Calculated properties

Crystal	Case	Method	Remark	Energy of the substitutional Si above the most stable state of Si there [eV]	Energy of the pair of substitutional Si and a vacancy on Mo sites above the most stable state of Si there [eV]	Energy of the Si interstitial or interstitialcy above the most stable state of Si there [eV]
Si diffusion along the coincidence interface of Mo(110) with Ti-terminated TiN(111)	matched at 14:13 surface cells, rotated by 0.8°, TiN strained by 0.2% and -2.7%	PBEsol	the same calculation in r2SCAN missed its lab check; an idealized interface	0.00	2.61	2.64